Calculated properties

Zr₂CrMnCo₂ in #63 was studied in HSEsol, where its calculated band gap E_g equals 0.00 eV.
SrRh₂SiGe in #8 was studied in hybrid DFT (HSE06), where its calculated band gap E_g equals 0.00 eV.
Within HSEsol, Y₆Ir₄AgAu in #139 (with the lattice vectors of Y₆Cu₄AgAu) is found to have a calculated band gap E_g of 0.00 eV.
Within BLYP, LaYTa₂O₈ in #3 (shear strain of +1.2% between the [010] and [001] directions) is found to have a calculated band gap E_g of 3.98 eV.
Within DFT (PBEsol), MgAs₄O₈ in #2 (remark: doubtful: it relaxed to a cell whose proportions differ from the given one's by over 8%) is found to have a calculated band gap E_g of 1.20 eV.
Within r²SCAN+rVV10, Pb₂ZnO₂Cl₂ in #12 is found to have a calculated band gap E_g of 2.88 eV.
germanium diselenide in #122 (+0.8% isotropic strain within the (001) plane) was studied in hybrid DFT (HSE06), where its calculated band gap E_g equals 2.67 eV. Experiment gives unstrained GeSe2 (amorphous) an optical gap of 2.1 eV (298 K).
Zr6W in R-3 was studied in vdW-DF2, where its calculated band gap E_g equals 0.00 eV.
Within DFT (PBEsol), TaCoSi in #131 is found to have a calculated band gap E_g of 0.00 eV.
Rh2Mg3 in P-3m1 was studied in hybrid DFT (HSE06), where its calculated band gap E_g equals 0.00 eV.
FeNi₄ in #87 was studied in HSE12, where its calculated band gap E_g equals 0.00 eV.
Within DFT-LDA, Ba4AsTe2I in I4/mmm is found to have a calculated band gap E_g of 0.70 eV.
Within hybrid DFT (HSE06), Nb₂Co₃Cu in #166 (-1% isotropic strain within the (101̄0) plane) is found to have a calculated band gap E_g of 0.00 eV.
Within SCAN, AlGaTe3 in Pmm2 is found to have a calculated band gap E_g of 0.55 eV.
MnPtCu₂ in #123 (under 2.5 GPa) was studied in LDA+SOC, where its calculated band gap E_g equals 0.00 eV.
Zn₂In₂GaGe in #1 (-0.8% isotropic strain within the (001) plane) was studied in DFT (PBEsol), where its calculated band gap E_g equals 0.00 eV.
Within DFT (r2SCAN), tin carbide in #115 is found to have a calculated band gap E_g of 0.00 eV.
Within DFT (PBEsol), TaVSe₅ in #2 is found to have a calculated band gap E_g of 0.00 eV.
SiCl4 in I-43m (at 2 GPa) was studied in GW (G0W0 from HSE06), where its calculated band gap E_g equals 9.21 eV.
Within DFT (r2SCAN), MnFe₃Co₃ in #42 is found to have a calculated band gap E_g of 0.00 eV.
ordered WS₀.₇₅Se₁.₂₅ in #6 (under biaxial strain of +1.6% in the (001) plane, other dimensions fixed) was studied in GFN1-xTB (tight binding) (remark: doubtful: it relaxed to a cell whose proportions differ from the given one's by over 8%), where its calculated band gap E_g equals 1.38 eV.
Within optB88-vdW, Ni₂SnBi in #156 is found to have a calculated band gap E_g of 0.00 eV.
Sn₃PtS₆Se₂ in #156 was studied in PBE0, where its calculated band gap E_g equals 1.73 eV.
Within HSE12s, TiRuNi₂Ge₂ in #99 is found to have a calculated band gap E_g of 0.00 eV.